r²SCAN+rVV10 run on C8H12N6O4 in P2_1/c, monoclinic finished: distance to the next valence band = 0.00 eV
r2SCAN run on NaCaP3O9 in P-1, triclinic finished: distance to the next valence band = 0.01 eV
r²SCAN+rVV10 run on coronene in P2_1/c, monoclinic finished: distance to the next valence band = 0.00 eV
r2SCAN run on Cs7Au5O2 in Immm finished: distance to the next valence band = 0.13 eV